* bare Ag(111) surface, ordered monolayer of the thiol C11H24OS (R-SH → RS* + ½ H2, R = 11-hydroxyundecyl), 5.56 molecules/nm², 2 per cell: optB88-vdW on rev-vdW-DF2 geometries (remark: not checked against measurements; without the metal adatoms that real thiolates bind) ΔE_rxn per molecule (vs uncoated surface + gas, negative if favourable) -2.04 eV
* a-Ga-Zn-O (cation ratio Ga:Zn = 1:1), Zn atom (bonded to 4 O; 3.75 Å from the defect) at interstitial H (charge +1; as a hydroxyl; nearest metals Ga at 2.3 Å, Ga at 2.3 Å, Zn at 2.4 Å, Ga at 2.7 Å and Zn at 3.0 Å): DFT (r2SCAN) (remark: not checked against measurements; a learned potential made the glass; includes a lasting rearrangement of the glass; without the cell's charged background, about 0.2 eV higher per unit of positive charge; with the core hole its sign may differ) Zn 1s binding energy shift without final-state effects, relative to the Zn average in the defect-free film 0.45 eV, initial-state zinc 1s core-electron binding energy minus that of the same atom without the defect 0.04 eV
* β-Ga2O3 [C2/m], Mg on Ga's site next to a vacancy of Ga, on the Ga site with 4 O neighbours at a mean 1.84 Å and the Ga site with 6 O neighbours at a mean 2.00 Å, net spin 1 μB at charge +1 and 2 μB at charge 0, in a metastable form at charge +1 and 0: DFT (r2SCAN) (remark: the same atoms are lower as another defect; may be a broken-symmetry spin state; one charge is never the lowest (negative U); the pair isn't bound at some charges; from an extrapolated curve; such values missed their lab check) relaxation energy in charge state +1, from the equilibrium geometry of charge state 0 0.75 eV, dimensionless Huang–Rhys coupling constant S for the defect relaxing in charge state +1 from its charge 0 geometry 20
* the reaction Al(CH3CH(CH2)CH3)2Cl* → Al(CH3CH(CH2)CH3)Cl* + CH3CH(CH2)CH3* on Al/Ru-terminated RuAl(110): rev-vdW-DF2 r(Al···C) of the scissile bond in the transition structure 2.38 Å, ν_imag of the transition state (magnitude, slab frozen) 84 cm⁻¹, total net Bader charge of the adsorbed species in the TS geometry 0.14 e, ΔZPE‡ (forward) -0.02 eV
* Si–O bond cleavage in Si(OSiH₃)F₂-OSiH₃ (a cluster model of SiO₂) by F⁻ in aqueous solution, 2 added explicit waters, c(etchant) = 1 mol/L, along the associative path: r²SCAN-D4/SMD//B3LYP-D4 (remark: this method missed its lab check; in ωB97M-V/SMD it lies below a neighboring minimum, so is no barrier from that side) fourth transition-state free energy with respect to infinitely separated reactants (silicon–oxygen bond cleavage, 25 °C) 17.3 kJ/mol
* Ru at the Σ5 (210)[001] symmetric tilt grain boundary in bcc W, one solute atom per 0.90 nm²: DFT (r2SCAN) (remark: only its sign was checked against measurements) Rice-Wang change in work of separation per solute atom, solute left in its as-cleaved position (negative if embrittling) -0.31 eV, change in ideal work of separation per area, solute remaining where cleavage leaves it -0.06 J/m2
* the second intermediate in the aqueous cleavage of the Si-P bond of SiF3-PH2 (a cluster model of phosphorus-doped silicon) by HF2⁻, 3 further explicit waters, etchant at 1 mol/L, associative path; at this point: adduct: ωB97M-V/SMD//B3LYP-D4 Wiberg bond order (WBO) of the silicon–phosphorus bond to the leaving group 0.70, net atomic charge of the silicon centre from intrinsic atomic orbitals 1.81 e, IAO partial charge of the leaving phosphorus atom -0.31 e
* monoclinic ZrO₂ [#14], Ru-for-Zr substitution, charge +2, spin 1, about C1 symmetry, nucleus: Ru with 7 O at 1.84 to 2.15 Å, part of the defect and with the most spin: r²SCAN on HSE06 geometries (remark: transition-metal guests' couplings missed their lab check; the ground state is unsure; the orbital term is left out, and may be large) ¹⁰¹Ru isotropic hyperfine constant 57.1 MHz, ¹⁰¹Ru anisotropic hyperfine constant b (A∥ = a + 2b) -7.96 MHz
* (101̄4) surface of CoCl₂ with one extra CoCl₂ unit, added Co atom (originally bonded to 4 Cl) carrying 1 NMe2 (the surface has 1 Cl fewer), lateral cell area of 1.49 nm²: r²SCAN+rVV10 Bader charge on Co 1.05 e, total ligand charge by Bader partitioning -0.39 e, outward displacement Δz of the cobalt atom 0.16 Å, shortest Co–surface bond length 2.20 Å, number of bonds anchoring the cobalt atom to the surface that remain 3
* the aqueous oxidation of the Ge-Si bond of Ge(OH)2F-SiH3 (a cluster model of SiGe) by peracetic acid, 3 further explicit waters, etchant at 1 mol/L, multistep oxidation: r²SCAN-D4/SMD//B3LYP-D4 (remark: this method missed its lab check; ωB97M-V's barriers for Ge and SiGe are far above those from measured etch rates) maximum Gibbs energy rise from the reactants or any minimum to a later transition state at 25 °C 53.4 kJ/mol, common logarithm of the transition-state theory (TST) rate per bond per second in 1 molar etchant at 25 °C 3.4
* AlH2(dmap) adsorbed on Al/Cu-terminated θ-CuAl2(101), dmap: 1-dimethylamino-2-propoxide: detailed balance with unit sticking on rev-vdW-DF2 (remark: this method missed its lab check on binding energies; a bond is so stretched that an adsorbate may be little more than its pieces) log₁₀ of the desorption rate coefficient in s⁻¹ at 200 °C 0.1, log₁₀ of the desorption rate coefficient in s⁻¹ at 300 °C 3.3, log₁₀ of the desorption rate coefficient in s⁻¹ at 400 °C 5.4
* amorphous SiO2 with 4.1 OH per nm², band of the rock of CH3 bonded to C (mixed with the N-C stretch of CH2 bonded to C and N; C-C stretch of CH3 bonded to C; the 3rd highest in wavenumber of 4 such; one mode per cell) at the reacting site after the step O-H* + Hf(NEtMe)4 → O-Hf(NEtMe)3* + HNEtMe, 1.5 nm² cell: r²SCAN+rVV10 (remark: such values missed their lab check in r2SCAN+rVV10; one small patch, and a learned potential made the glass; the product may have lower forms) ν̃_harm 895 cm⁻¹, harmonic vibrational frequency upon H-to-D isotopic substitution 724 cm⁻¹